Computed values

HSE gives wurtz-stannite Ag$_2$CdGeS$_4$ a lattice thermal conductivity along a at 300 K by the Boltzmann equation in HSE06 of 1.29 W/(m K), a lattice thermal conductivity along b at 300 K by the Boltzmann equation in HSE06 of 0.95 W/(m K), a lattice thermal conductivity along c at 300 K by the Boltzmann equation in HSE06 of 1.19 W/(m K), a free path beyond which half of the heat is carried at 300 K by the Boltzmann equation in HSE06 of 72.8 nm, a mean lattice thermal conductivity with one isotope of each element at 300 K by the Boltzmann equation in HSE06 of 1.15 W/(m K) and a share of the heat-carrying phonons' scattering that is by four-phonon collisions at 300 K by the Boltzmann equation in HSE06 of 24.6 %. Boltzmann equation in r2SCAN+U gives MoF$_3$ [R-3c] (remark: without scattering by spins) a ratio of the lattice thermal conductivity in r2SCAN+U at 300 K in the best direction to that in the worst of 1.74, a lattice thermal conductivity in r2SCAN+U at 300 K in the worst direction of 7.32 W/(m K) and a mean lattice thermal conductivity at 300 K by the Boltzmann equation in r2SCAN+U of 9.14 W/(m K). r2SCAN+rVV10 predicts that Li$_2$Pt$_2$Sn [P-3m1] has a formation energy of -0.47 eV/atom. Meep, on r2SCAN+U with the gap of HSE06 gives SrNi$_4$O$_8$ [C2/m] (gap: HSE06, wavelength: 328, period: 90, width: 27, height: 135) a wire-grid extinction ratio at 328 nm of 10.9 dB and a wire-grid transmittance at 328 nm of 80 %. HSE predicts that KCaBi [P4/nmm] has a formation energy of -0.81 eV/atom. r²SCAN predicts that Li$_2$In$_5$ [P4/mbm] has a bulk modulus of 39 GPa. r²SCAN predicts that orthorhombic Ba₂TmCu₃O₇ has a formation energy of -2.08 eV/atom. r²SCAN gives ordered Mg$_{0.75}$Zn$_{0.25}$S [P-43m] a shear modulus of 24 GPa and a Young's modulus of 63 GPa.